Simulation summary

* Ba<sub>2</sub>V<sub>3</sub>O<sub>9</sub> in P2<sub>1</sub>, monoclinic: r²SCAN density 4.54 g/cm³, energy above competing phases 3 meV/atom, cohesive energy 6.08 eV/atom
* Ba5Nb3O13 in P63/m: GGA-PBEsol formation energy -2.8 eV per atom
* GeTe<sub>2</sub> in R-3m, rhombohedral: optB86b-vdW formation energy 0.0 eV per atom
* MnVSbO<sub>6</sub> in Pbcn, orthorhombic: r²SCAN+U formation energy -2.1 eV per atom
* CsHg<sub>2</sub>Tl<sub>9</sub> in I4<sub>1</sub>/amd, tetragonal: r²SCAN, with independent particles film's extinction coefficient k at 193 nm 1.44, film's refractive index n at 193 nm 0.63, thickness for an optical density of 3 at 193 nm 81 nm
* In3GaTe4 in I-42m: r²SCAN+rVV10 spin polarisation of the current, negative for the minority spin 0.00 %, root-mean-square Fermi velocity 2.86 10⁵ m/s, lowest plasma frequency of any direction 0.37 eV, resistivity times mean free path 741.8 10⁻¹⁶ Ω m², resistivity times mean free path, along the best axis 634.4 10⁻¹⁶ Ω m², plasma frequency along a 0.49 eV
* Sb<sub>4</sub>Te<sub>3</sub>S<sub>3</sub> in Pmc2<sub>1</sub>, orthorhombic: r²SCAN with independent particles and HSE06's gap, where absorption reaches 1 per μm (remark: by direct transitions alone, 0.29 eV above the indirect gap) photon energy at which absorption reaches 1 per μm 1.51 eV
* wurtzite SiC: r²SCAN lattice thermal conductivity along a at 300 K by the Boltzmann equation in r2SCAN 501.83 W/(m K), lattice thermal conductivity along b at 300 K by the Boltzmann equation in r2SCAN 501.83 W/(m K), lattice thermal conductivity along c at 300 K by the Boltzmann equation in r2SCAN 428.99 W/(m K), free path beyond which half of the heat is carried at 300 K by the Boltzmann equation in r2SCAN 955.6 nm, mean lattice thermal conductivity with one isotope of each element at 300 K by the Boltzmann equation in r2SCAN 538.01 W/(m K), share of the heat-carrying phonons' scattering that is by four-phonon collisions at 300 K by the Boltzmann equation in r2SCAN 1.2 %; vs lab value: SiC (4H, P63mc): thermal conductivity 345 W/(m K) (single crystal, along c, 300 K, semi-insulating); SiC (hexagonal α, P63mc): thermal conductivity 490 W/(m K) (single crystal, in the basal plane, 298 K)
* CrNi<sub>6</sub>In in P4/mmm, tetragonal: r²SCAN volume 12 Å³ per atom
* Cu<sub>2</sub>C<sub>6</sub>N<sub>5</sub>H<sub>4</sub>Br in Cc, monoclinic: r²SCAN+rVV10 magnetic moment 0.0 μB per atom
* GaAlP<sub>2</sub> in P-4m2, tetragonal: ensemble Monte Carlo (on r²SCAN's valleys corrected by HSE06) fall of the electrons' velocity between the field of its maximum and twice that field 14 %, maximum drift velocity of electrons 1.30 10⁷ cm/s, field at which electrons reach 90% of their maximum velocity 79 kV/cm, electron mobility along the field by Monte Carlo 380 cm²/(V s), mean energy of electrons at 100 kV/cm 0.167 eV, mean velocity of electrons over their first 50 nm at 100 kV/cm 1.28 10⁷ cm/s
* Sr<sub>3</sub>Al<sub>2</sub>As<sub>4</sub> in C2/c, monoclinic: r²SCAN+rVV10 lattice thermal conductivity in its best direction at 300 K by the Boltzmann equation in r2SCAN 2.23 W/(m K)